r2SCAN with HSE06 band edges run on magnesite (MgCO3) (space group R-3c), Li on Mg's site (remark: further charges may be stable) finished: E_ZPL (electron capture, initial charge 0) = 5.30 eV, lattice reorganization energy λ (e⁻ capture, initial q = 0) = 1.33 eV, average phonon energy ⟨ħω⟩ for electron trapping at a defect of charge 0 = 106 meV, lower-bound Huang-Rhys factor for capture of an electron by the defect with charge 0 = 12.6, classical NMP barrier (e⁻ capture, initial charge state 0) = 2.95 eV, PL band maximum ħω_max for radiative capture of a CBM electron in charge state 0 = 3.96 eV
r2SCAN with HSE06 band edges run on triclinic Ge2 Mg1 O5 (space group #2), vacancy on the O sublattice (VO), 2i Wyckoff site with reduced coordinates (0.12, 0.95, 0.25) (remark: further charges may be stable) finished: zero-phonon line (ZPL) for hole capture at q = 0 = 2.86 eV, structural relaxation energy after a defect of charge 0 captures a hole = 1.42 eV, mean energy of the phonons coupled to hole capture by a centre of charge 0 = 53 meV, Huang–Rhys factor (lower bound) for hole capture in the 0 charge state = 27.1, ΔE_b (classical, nonradiative hole capture, q = 0) = 0.36 eV, E_em (radiative h⁺ capture, initial charge 0) = 1.44 eV
DFT-HSE06 run on beta-distrontium silicate, Li substitutional on Sr (LiSr), 4e (0.31, 0.16, 0.08) (remark: further charges may be stable) finished: E_ZPL (electron capture, initial charge 0) = 5.53 eV, lattice reorganization energy λ (e⁻ capture, initial q = 0) = 1.53 eV, average phonon energy ⟨ħω⟩ for electron trapping at a defect of charge 0 = 65 meV, lower-bound Huang-Rhys factor for capture of an electron by the defect with charge 0 = 23.7, classical NMP barrier (e⁻ capture, initial charge state 0) = 2.62 eV, PL band maximum ħω_max for radiative capture of a CBM electron in charge state 0 = 4.00 eV
r2SCAN with HSE06 band edges run on hexagonal Be3 F9 Rb1 Zn1 (space group #188), H interstitial (H(i)) (remark: further charges may be stable) finished: zero-phonon line (ZPL) for hole capture at q = -1 = 5.91 eV, structural relaxation energy after a defect of charge -1 captures a hole = 3.31 eV, mean energy of the phonons coupled to hole capture by a centre of charge -1 = 69 meV, Huang–Rhys factor (lower bound) for hole capture in the -1 charge state = 47.8, ΔE_b (classical, nonradiative hole capture, q = -1) = 0.51 eV, E_em (radiative h⁺ capture, initial charge -1) = 2.60 eV
r2SCAN with HSE06 band edges run on Sr5CaAl2O8F2 (space group Fmm2), Sr vacancy, site 8d at 0.17 0 0.34 (remark: further charges may be stable) finished: E_ZPL (electron capture, initial charge -1) = 4.46 eV, lattice reorganization energy λ (e⁻ capture, initial q = -1) = 1.44 eV, average phonon energy ⟨ħω⟩ for electron trapping at a defect of charge -1 = 55 meV, lower-bound Huang-Rhys factor for capture of an electron by the defect with charge -1 = 26.2, classical NMP barrier (e⁻ capture, initial charge state -1) = 1.58 eV, PL band maximum ħω_max for radiative capture of a CBM electron in charge state -1 = 3.02 eV
r2SCAN+rVV10 with HSE06 band edges run on orthorhombic tungstyl chloride (space group #26), vanadium substitutional on W (remark: further charges may be stable) finished: E_ZPL (electron capture, initial charge 0) = 2.18 eV, lattice reorganization energy λ (e⁻ capture, initial q = 0) = 0.97 eV, average phonon energy ⟨ħω⟩ for electron trapping at a defect of charge 0 = 45 meV, lower-bound Huang-Rhys factor for capture of an electron by the defect with charge 0 = 21.6, classical NMP barrier (e⁻ capture, initial charge state 0) = 0.38 eV, PL band maximum ħω_max for radiative capture of a CBM electron in charge state 0 = 1.21 eV
r2SCAN+rVV10 with HSE06 band edges run on monoclinic Bi1 S3 Sc1 (space group #11), S antisite on the Bi site (SBi) finished: E_ZPL (electron capture, initial charge 0) = 1.13 eV, lattice reorganization energy λ (e⁻ capture, initial q = 0) = 0.46 eV, PL band maximum ħω_max for radiative capture of a CBM electron in charge state 0 = 0.67 eV, 300 K emission peak width (FWHM) for capture of a CBM electron by the 0 charge state = 0.37 eV
r2SCAN with HSE06 band edges run on B (space group Pnnm), B vacancy, site 4g at 0.33 0.98 0 finished: E_ZPL (electron capture, initial charge +1) = 1.12 eV, lattice reorganization energy λ (e⁻ capture, initial q = +1) = 0.20 eV, average phonon energy ⟨ħω⟩ for electron trapping at a defect of charge +1 = 76 meV, lower-bound Huang-Rhys factor for capture of an electron by the defect with charge +1 = 2.6, classical NMP barrier (e⁻ capture, initial charge state +1) = 1.09 eV, PL band maximum ħω_max for radiative capture of a CBM electron in charge state +1 = 0.93 eV
r2SCAN with HSE06 band edges run on orthorhombic potassium metatitanate (space group #63), Ba substitutional on K (BaK) (remark: further charges may be stable) finished: zero-phonon line (ZPL) for hole capture at q = 0 = 4.19 eV, structural relaxation energy after a defect of charge 0 captures a hole = 0.96 eV, mean energy of the phonons coupled to hole capture by a centre of charge 0 = 74 meV, Huang–Rhys factor (lower bound) for hole capture in the 0 charge state = 13.1, ΔE_b (classical, nonradiative hole capture, q = 0) = 2.71 eV, E_em (radiative h⁺ capture, initial charge 0) = 3.23 eV
r2SCAN with HSE06 band edges run on cubic Al5Bi3O12 (space group #230), antisite Al on the Bi sublattice (remark: further charges may be stable) finished: zero-phonon line (ZPL) for hole capture at q = -2 = 3.23 eV, structural relaxation energy after a defect of charge -2 captures a hole = 0.95 eV, E_em (radiative h⁺ capture, initial charge -2) = 2.28 eV, emission FWHM at room temperature for hole capture in charge state -2 = 0.58 eV
r2SCAN with HSE06 band edges run on rhombohedral Al1 As1 S1 Zn1 (space group #160), vacancy on the S sublattice (VS) (remark: further charges may be stable) finished: E_ZPL (electron capture, initial charge +2) = 1.33 eV, lattice reorganization energy λ (e⁻ capture, initial q = +2) = 0.68 eV, average phonon energy ⟨ħω⟩ for electron trapping at a defect of charge +2 = 17 meV, lower-bound Huang-Rhys factor for capture of an electron by the defect with charge +2 = 40.9, classical NMP barrier (e⁻ capture, initial charge state +2) = 0.15 eV, PL band maximum ħω_max for radiative capture of a CBM electron in charge state +2 = 0.65 eV
r2SCAN+rVV10 with HSE06 band edges run on tetragonal As1 In1 S4 (space group #82), Sn substitutional on In (SnIn) (remark: further charges may be stable) finished: zero-phonon line (ZPL) for hole capture at q = -1 = 1.90 eV, structural relaxation energy after a defect of charge -1 captures a hole = 0.77 eV, mean energy of the phonons coupled to hole capture by a centre of charge -1 = 18 meV, Huang–Rhys factor (lower bound) for hole capture in the -1 charge state = 42.5, ΔE_b (classical, nonradiative hole capture, q = -1) = 0.41 eV, E_em (radiative h⁺ capture, initial charge -1) = 1.12 eV